First-principles data

CaNi4O8 [R-3m], (01-12) surface / DFT (r2SCAN) / surface energy: 0.94 J/m2
P4Se5 [Pna21, no. 33], (210) surface plane / r2SCAN+D4 / surface energy: 0.16 J/m2
lead disulfide [P-3m1, no. 164], (10-10) surface plane / r2SCAN+rVV10 / surface energy: 0.25 J/m2
perovskite potassium magnesium hydride, (211) surface plane / DFT (r2SCAN) / surface energy: 0.54 J/m2
AlNbTi2 [Cmcm, no. 63], (110) surface plane / DFT (r2SCAN) / surface energy: 2.09 J/m2
Fe4NdB4 [P42/n, no. 86], (110) surface plane / DFT (r2SCAN) / surface energy: 2.15 J/m2
AlFe3Sc2 [P63/mmc, no. 194], (10-13) surface plane / DFT (r2SCAN) / surface energy: 1.86 J/m2
AuScGe [P63mc, no. 186], (10-11) surface plane / DFT (r2SCAN) / surface energy: 1.37 J/m2
Th3B2N3 [Cmmm, no. 65], (010) surface plane / r2SCAN+rVV10 / surface energy: 1.39 J/m2
Ruddlesden-Popper Fe2Sr3O6 [I4/mmm, no. 139], (101) surface plane / DFT (r2SCAN) / surface energy: 0.91 J/m2
AlFe4Si3 [R3, no. 146], (0001) surface plane / DFT (r2SCAN) / surface energy: 2.30 J/m2
Pt5Ni6 [P1, no. 1], (011) surface plane / DFT (r2SCAN) / surface energy: 1.88 J/m2
Li2AgSb [F-43m], (331) surface / DFT (r2SCAN) (remark: may be polar) / surface energy: 0.55 J/m2
RuMg2O4 [P4122, no. 91], (001) surface plane / DFT (r2SCAN) / surface energy: 1.39 J/m2
V3N2 [Pmn21, no. 31], (111) surface plane / DFT (r2SCAN) / surface energy: 2.55 J/m2
GaZn2NaSe4 [I-42m, no. 121], (110) surface plane / r2SCAN+rVV10 / surface energy: 0.47 J/m2